Simulation summary

amorphous HfO2 surface bearing 6.7 OH groups per nm², reaction O-[C3H9Si]* + ZrCp(NMe2)3 → O-Zr(C5H5)(NMe2)2* + [C3H9Si]NMe2 (ZrCp(NMe2)3 = (cyclopentadienyl)tris(dimethylamido)zirconium) at a full inhibitor layer of (dimethylamino)trimethylsilane (bound by SiMe3(NMe2) + H* → SiC3H9* + C2H7N; 2.5 per nm²), less one molecule per cell,, A = 1.19 nm² per cell
functional: HSE06-D3(BJ)//r2SCAN+rVV10
remark: not checked against measurements; one patch of a glass that a learned potential made
reaction energy (from the separated reactants to the adsorbed products): -1.62 eV
reaction energy (from the separated reactants to the separated products): -0.78 eV

clean TiN (100) facet, reaction [C4H9S]* + WOCl4 → Cl* + [C4H9S]WOCl3* at a full inhibitor layer of butanethiol (bound by BuSH → C4H9S* + ½ H2; 5.6 per nm²), less one molecule per cell,, A = 1.78 nm² per cell
functional: optB88-vdW//r2SCAN+rVV10
remark: not checked against measurements; other bonds change too; the reference layer relaxed to a lower form
reaction energy (from the separated reactants to the adsorbed products): -1.52 eV
reaction energy (from the separated reactants to the separated products): 0.62 eV